Compound & Space group & Case & Method & Surface energy σ [J m⁻²] \\
\hline
NbMn₂ Laves phase & - & (112̄2) surface & r2SCAN & 2.3 \\
Ba₂La₂MgZr₃O₁₂ & P1 & (100) surface & r2SCAN & 1.2 \\
α-Nb₂C & Pnma & (101) surface & r2SCAN & 2.9 \\
CaCd4Te5 & I-4m2 & (001) surface & r2SCAN+rVV10 & 0.4 \\
LiErS₂ & R3̄m & (101̄7) surface & r2SCAN & 0.5 \\
LaNb₂Ge₂ & I4/mmm & (105) surface & PBEsol & 1.8 \\
Ba₃Bi₂NbO₉ & C2/m & (312) surface & r2SCAN+rVV10 & 0.8 \\
V₈Sn & I4/mmm & (101) surface & r2SCAN+rVV10 & 2.6 \\
CePtSi₂ & Cmcm & (001) surface & r2SCAN & 1.2 \\
Sr9Pb3N2 & P-3m1 & (10-10) surface & r2SCAN & 0.6 \\
Ba₂ZnGe₂O₇ & P4̄2₁m & (110) surface & r2SCAN & 1.0 \\
Hg₃BeTe₄ & I4̄2m & (001) surface & r2SCAN+rVV10 & 0.3 \\